Calculated properties

Compound & Symmetry & System & Method & Remark & Result \\
\hline
La3Pd2Pt2Ga4 & Immm & - & HSE06 hybrid DFT & - & DOS near EF (about ±0.4 eV) 0.557 states/eV per atom; energy of mixing ΔE_mix (reference states: La3Pd4Ga4 and La3Pt4Ga4, both in space group Immm) -24.90 meV/atom \\
intermetallic LaY3Ga4 & P4/mmm & Al_Ga defect, 1-in-16 replacement & MACE-MPA-0 (machine-learned potential) & - & ΔE_sub 0.41 eV \\
intermetallic TaAu5 & Amm2 & - & BEEF-vdW & - & DOS near EF (about ±0.2 eV) 0.446 states/eV per atom \\
intermetallic V4Rh4Co & I4/mmm & - & GGA-PBEsol & - & stiffness matrix element C33 324.9 GPa; stiffness matrix element C44 146.8 GPa; VRH Poisson's ratio 0.377 \\
MgCd4S5 & I-4m2 & (100) surface, 6.2 Å film & HSE06 hybrid DFT & - & surface energy per unit area 0.47 J/m2 \\
cesium mercury gallium selenide CsHg2GaSe4 & I222 & (1 0 0) facet, film 13.3 angstroms in thickness & HSE06 hybrid DFT & - & electron affinity 3.23 eV \\
intermetallic PtAl3 & Cmcm & neutral V_Al defect (12-fold site), Al-rich case, periodic cell with 32 atoms & PET-OMAD-S (machine-learned potential) & - & energy of formation 1.39 eV \\
Cu2NiAsS4 & I-42m & (1 0 0) facet, film 5.2 angstroms in thickness & vdW-DF-C09 & doubtful: it includes the strain energy of another functional's geometry & surface energy per unit area 0.78 J/m2 \\
MgPtIn & F-43m & (110) surface, 6.7 Å film & r2SCAN+SOC & doubtful: it includes the strain energy of another functional's geometry & surface energy per unit area 1.02 J/m2 \\
Nb4VC2N3 & P3m1 & Co_V defect, 1-in-4 replacement & r2SCAN meta-GGA & - & DOS near EF (about ±0.4 eV) 0.374 states/eV per atom; spin polarization near the Fermi level 0.94 %; max. atomic spin moment ms 1.831 μB \\
intermetallic Mg4Ni5Sn6 & Cm & neutral V_Mg defect (site 4 of 4), 45-atom supercell, referenced to the pure elements & GGA-PBEsol & - & energy of formation 2.15 eV \\
Ca2AsH & P4/nmm & - & HSE06 hybrid DFT & - & calculated Eg 1.47 eV \\